Calculated properties

| Crystal | Space group | System | Theory | Remark | Result | experiment |
|---|---|---|---|---|---|---|
| intermetallic GdPdAl | - | (10-10) surface slab, thickness: approx. 12 Å | r2SCAN meta-GGA | - | density of states N(E) averaged over approximately EF ± 0.2 eV 0.672 states/eV per atom; spin polarization near the Fermi level 15.37 %; largest atomic spin magnetic moment 7.216 Bohr magnetons | - |
| TiSn₂TaSe₅S₃ | Pm | - | DFT-LDA | doubtful: it includes the strain energy of another functional's geometry | energy of mixing ΔE_mix (reference states: TiSn₂TaS₈ and TiSn₂TaSe₈, both in space group P2/m) -5.106 meV per atom | - |
| intermetallic Ti₂Ru | I4/mmm | vanadium on the Ti site, site fraction 1/18 | HSE06 hybrid DFT | - | density of states N(E) averaged over approximately EF ± 0.4 eV 0.686 states/eV per atom | - |
| Ta2Mo2S5Se3 | P3m1 | neutral S-on-Se antisite (site 2 of 3), 48-atom cell | r2SCAN+SOC | doubtful: the cells may differ in a second way, such as a distortion that only some of them made, so their differences needn't come from the stated change | density of states N(E) averaged over approximately EF ± 0.4 eV 0.323 states/eV per atom | - |
| ordered Mg₀.₂₅Cd₀.₇₅S | P3m1 | Zn_Cd center (site 1 of 3), site fraction 1/12 | r2SCAN meta-GGA | - | unit-cell parameter a 4.107 Å; lattice constant c 13.33 Å; ⟨d⟩ from the doped site to its 4 NNs 2.371 Å; relative change in volume per atom -1.624 % | - |
| Ca₂ZnNAs | P2₁/m | (010) surface plane, d_slab = 7.6 Å | r2SCAN meta-GGA | - | EA 2.48 eV | - |
| FeGe2 | - | (100) film, about 9 Å thick, with Pb for the outermost Ge | HISS | - | density of states N(E) averaged over approximately EF ± 0.2 eV 0.319 states/eV per atom; spin polarization near the Fermi level -24.32 %; largest atomic spin magnetic moment 2.700 Bohr magnetons | - |
| intermetallic BaCaZn | - | (100) surface slab, thickness t ≈ 14 Å (ordered-cell indices) | vdW-DF3-opt2 | - | density of states N(E) averaged over approximately EF ± 0.2 eV 1.012 states/eV per atom | - |
| Tl2TiCl2Br4 | C2/m | - | DFT (PBEsol) | - | directional harmonic mean hole mass ⟨1/mh*⟩⁻¹ 0.686 m₀ | - |
| YAu3 | Pmmn | Ga substituting for Au (site 1 of 2), 1 in 24 | r2SCAN+SOC | - | density of states N(E) averaged over approximately EF ± 0.4 eV 0.353 states/eV per atom | - |
| rutile-type nickelous fluoride | - | - | DFT-LDA | - | calculated largest eigenvalue gap in the neighborhood of the Fermi level 0.683 eV; calculated highest occupied to lowest unoccupied eigenvalue gap 0.683 eV | band gap = 9.0 eV |
| intermetallic PtPdCu₆ | P4/mmm | Ni_Pd center, site fraction 1/4 | r2SCAN meta-GGA | - | unit-cell parameter a 3.665 Å; lattice constant c 7.323 Å; ⟨d⟩ from the doped site to its 12 NNs 2.541 Å; relative change in volume per atom -1.172 % | - |
| Sc4InGaON5 | Cm | far pair | DFT (PBEsol) | - | pair binding energy (negative = bound) 0.213 eV | - |
| tungsten molybdenum germanide (WMo₂Ge₆) | Immm | (010) surface plane, d_slab = 8.2 Å | DFT (PBEsol) | - | density of states N(E) averaged over approximately EF ± 0.2 eV 0.680 states/eV per atom | - |
| ordered Hf₀.₇₅Zr₀.₂₅O₂ | C2/m | neutral V_O center (site 1 of 3), pure-element reservoirs, 36-atom supercell | MACE-MPA-0 (machine-learned potential) | - | ΔEf 5.67 eV | - |
| intermetallic MgHfPtPd | F-43m | (110) surface plane, d_slab = 4.6 Å | r2SCAN meta-GGA | - | surface formation energy 1.45 J m⁻² | - |